Computed values

Cobalt substituting for gallium (CoGa) in InGaZnO<sub>4</sub> (space group P2/m) (Ga and Zn ordered in rows, charge +1, spin 3/2, about Cs symmetry, nucleus: Zn with 4 O at 1.97 to 2.01 Å, 3.36 Å from the atom with the most spin, mean of 2 alike) was studied in PBEsol on HSE06 geometries (remark: the ground state is unsure; the sign means little, as η is near 1), where its quadrupole coupling eQVzz/h of ⁶⁷Zn equals 9.87 MHz.
Within r2SCAN, the hydrogen–arsenic complex (H<sub>i</sub>–As<sub>Si</sub>) in α-quartz SiO<sub>2</sub> (spin-polarized, total moment 1 μB at charge state +1 and 0 μB at charge state 0, not the lowest-energy structure but a metastable one at charge state +1) (remark: it has rearranged away from the named sites; one charge is never the lowest (negative U); such values missed their lab check) is found to have an effective phonon energy (charge +1, along the +1/0 configuration coordinate) of 41 meV, a relaxation energy (charge 0, from the geometry of charge +1) of 1.44 eV, a Huang Rhys factor (charge 0, from the geometry of charge +1) of 27, an effective phonon energy (charge 0, along the +1/0 configuration coordinate) of 45 meV and an emission width at 0 K (electron capture at charge +1) of 0.59 eV.